When the sodium strontium orthoborate(010) surface in No. 14 (top layer Na, then O) is calculated with r²SCAN, the surface energy is 0.74 J/m2. We ran r2SCAN+rVV10 on the C₉H₇BrCuN₃O₂(103) surface in No. 2 (top layer 2 H (out of C₃H₂), then O (out of O₂NH), C₂NHBr (out of C₃N₂HBr), a half layer of C, CN (out of C₃N₂HBr), ONH (out of O₂NH), 3 C (out of C₃H₂) and CuH) and found that its surface energy is 0.23 J/m2. When the Zr₂HfC₃(010) surface in No. 12 (top layer HfZrC₂, then Zr₂C₂) is calculated with r²SCAN, the surface energy is 3.63 J/m2. When the (100) surface of Sc3Cu4Ge4 in Immm (ending in Sc3Cu4Ge4 over Sc3Cu4Ge4) is calculated with r²SCAN, the surface energy is 1.76 J/m2. We ran r²SCAN on the Ti₅C₄N(001) surface in No. 71 (top layer a half layer of TiN, then TiC) and found that its surface energy is 2.44 J/m2. We ran r2SCAN+rVV10 on the (010) surface of NdTe3 in Cmcm (ending in 2 Te over Nd) and found that its surface energy is 0.18 J/m2. We ran r²SCAN on the PtYGe(100) surface in No. 62 (top layer a half layer of Y, then Ge) and found that its surface energy is 1.54 J/m2. When the RhTaGe(001) surface in No. 62 (top layer Rh, then Ge) is calculated with r²SCAN, the surface energy is 2.35 J/m2. We ran r²SCAN on the Co₂Sr₅N₄(110) surface in No. 130 (top layer a half layer of Sr, then CoN₂) and found that its surface energy is 0.77 J/m2. When the PbSb₂Te₄(0001) surface in No. 166 (top layer Te, then Sb) is calculated with r2SCAN+rVV10, the surface energy is 0.16 J/m2. When the YbTlS₂(0001) surface in No. 166 (top layer a half layer of Tl, then S) is calculated with r²SCAN, the surface energy is 0.20 J/m2. When the Nb₂ScO₆(100) surface in No. 14 (top layer O, then Nb) is calculated with r²SCAN, the surface energy is 1.13 J/m2. We ran r2SCAN+U on the VGa₂ZnO₆(110) surface in No. 15 (top layer O, then O and V) and found that its surface energy is 0.67 J/m2. When the (31-1) surface of Sc2Rh2Ga3 in C2/m (ending in Rh over Sc) is calculated with r²SCAN, the surface energy is 1.36 J/m2. When the CoMo₃B₃(130) surface in No. 63 (top layer 2 B, then Mo₂B) is calculated with r²SCAN, the surface energy is 3.12 J/m2. We ran r²SCAN on the NiAs-type chromium monotelluride(101̄0) surface in No. 194 (top layer Te, then 2 Cr) and found that its surface energy is 0.47 J/m2.